DFT results

At the rev-vdW-DF2//r²SCAN+rVV10 level, N,N'-dimethylacetamidine adsorbed on α-cristobalite SiO2(101) with 4.9 single silanols per nm² (adsorbed as the whole molecule, 0.61 per square nanometre) (remark: the same calculation in r2SCAN+rVV10 missed its lab check; at best metastable, as a reacted form is lower in r2SCAN+rVV10) shows an adsorption energy (negative if bound) of -1.19 eV.
At the RPBE-D3//r²SCAN+rVV10 level, GeCl₄ on an unpassivated Si(100) wafer surface, p(2×2) with buckled dimers (adsorbed as the whole molecule, 0.85 per square nanometre) (remark: the same calculation in r2SCAN+rVV10 missed its lab check; at best metastable, as a reacted form is lower in r2SCAN+rVV10) shows an adsorption energy (negative if bound) of -0.41 eV.